Calculated properties

When ordered GaSbSe$_{1.5}$Te$_{1.5}$ (Imm2, no. 44) is calculated with r2SCAN, the energy of formation is -0.1 eV/atom. We ran RS-DDH on CdBi2S4 (C2/m) and found that its computed band gap is 1.9 eV.